DFT results

* bare (100)-oriented copper surface, ordered monolayer of the thiol C12H23F3S (R-SH → RS* + ½ H2, R = 12,12,12-trifluorododecyl): BEEF-vdW on rev-vdW-DF2 geometries (remark: not checked against measurements; without the metal adatoms that real thiolates bind; a small difference, which magnifies errors) reaction energy per additional molecule as coverage goes from 3.16 to 3.94 nm⁻² (negative if favourable) -1.9 eV, reaction energy per additional molecule as coverage goes from 3.94 to 4.51 nm⁻² (negative if favourable) -2.1 eV
* gas-phase dissociative ionization e⁻ + SnEt2Cl → SnEtCl + C2H5⁺ + 2 e⁻: r²SCAN-D4//ωB97X-D3(BJ) (remark: not checked against measurements) minimum energy thermochemically required for the reaction at 0 K 9.48 eV
* wurtzite AlN with compensating vacancies on 2.08% of the cation sites and compensating vacancies on 2.08% of the N sites, stress-free, Al47N47 cell, single domain: GGA-PBEsol piezoelectric stress constant e33 1.62 C/m², piezoelectric stress constant e31 -0.64 C/m², piezoelectric stress constant e15 -0.32 C/m², e31,f -1.16 C/m²
* amorphous SiO2 with 4.1 OH/nm², reaction Ru(tmm)(CO)3 → Ru(tmm)(CO)2* + CO (Ru(tmm)(CO)3 = tricarbonyl(trimethylenemethane)ruthenium) at a full inhibitor layer of butyltrihydroxysilane (bound by Si(nBu)(OH)3 + H* → SiC4H11O2* + H2O; 2.8 per nm²), surface cell area 1.45 nm²: rev-vdW-DF2//r²SCAN+rVV10 (remark: not checked against measurements; from a constrained structure, not a true saddle; one patch of a glass that a learned potential made; the slab has a lower form) ΔE‡ relative to the separated reactants 3.00 eV, activation energy from the adsorbed state 3.58 eV, ΔE_TS = E_TS(with inhibitor) − E_TS(without inhibitor), best site on each surface 1.91 eV
* bare Rh(111), Cl atom (bonded to 3 Rh of the surface) of reacted SiCl4 (split into Cl3Si (on Rh) and Cl (on Rh)), coverage 1.01 per nm²: r²SCAN+rVV10 (remark: other products may be lower) shortest Cl–Rh_surf bond distance 2.40 Å, max. Cl-Rh bond length (adsorbate-substrate) 2.43 Å, vertical distance above the highest heavy atom of the adsorbate-free surface 1.9 Å
* intermetallic YPd (Cmcm, no. 63): LAK (remark: not checked against measurements) ballistic conductance per unit area across the (001) plane 0.742 ×10¹⁵ S/m², ballistic conductance per unit area across the (100) plane 0.577 ×10¹⁵ S/m², ballistic conductance per unit area across the (010) plane 0.397 ×10¹⁵ S/m², ballistic conductance per unit area across the (110) plane 0.577 ×10¹⁵ S/m², ballistic conductance per unit area across the (101) plane 0.691 ×10¹⁵ S/m², ballistic conductance per unit area across the (011) plane 0.697 ×10¹⁵ S/m²
* third intermediate in the aqueous cleavage of the Si-N bond of Si(NH2)2F-NHSiH3 (a cluster model of silicon nitride) by NH2O⁻, 3 further explicit waters, etchant at 1 mol/L, associative path; at this point: adduct: B3LYP-D4/C-PCM internuclear distance of the scissile Si–N bond to the leaving group 1.812 Å
* clean NiAl(110), Cl atom (bonded to Mo, and to Al of the surface; Cl-Mo 2.68 Å, Cl-surface Al 2.25 Å) of intact adsorbed MoOCl4, areal coverage of 1.08 per square nanometer: r²SCAN+rVV10 (remark: may be in another magnetic state; at best metastable, as a reacted form is lower) vertical distance above the highest heavy atom of the adsorbate-free surface 2.4 Å
* slab model of the orthorhombic Pca21 HfO2 (010) surface (free-standing, 6 cation layers), P ∥ c, 1 HCl(ads) per face, 26 Å² cell: one-shot HSE06 on r²SCAN+rVV10 orbitals and geometries (remark: not checked against measurements; sensitive to the arrangement of H; the k-mesh can miss a band edge) E_ea relative to the bulk conduction-band edge (mean of both sides) 3.01 eV
* amorphous In-Zn oxide (In:Zn = 1:1), O atom (bonded to 1 In and 3 Zn; 2.53 Å from the defect) at interstitial H (charge -1; as H on metal; nearest metals Zn at 1.6 Å, In at 1.9 Å, Zn at 2.4 Å, Zn at 2.7 Å and In at 2.8 Å): r²SCAN (remark: such values missed their lab check; a learned potential made the glass; usually not the lowest form at this charge) nuclear quadrupole coupling constant C_Q of ¹⁷O -1.83 MHz, quadrupolar asymmetry parameter η_Q 0.34
* aluminum (Fm-3m, no. 225), interstitial B paired with interstitial N, supercell of 108 sites, pair distance 3.27 Å, 1 shared host neighbour, B with 6 and N with 4 neighbouring Al: PBEsol on rescaled r²SCAN geometries (remark: not checked against measurements; takes r2SCAN's k-mesh correction, which is too large for this functional) E_bind (> 0 attractive, < 0 repulsive) 0.212 eV
* tungsten (Im-3m, no. 229), [1-10] step on the (110) surface, one atomic layer in height, derived from (5 5 -2) without reconstruction, steps separated by terraces of width 7.9 Å: GGA-PBEsol E_step(unrelaxed) − E_step(relaxed) per step period 448 meV, broken-bond count per step-edge repeat length (terrace contribution subtracted, neighbour cut-off 3.28 Å) 4, repeat distance along the step 4.46 Å, step height 2.23 Å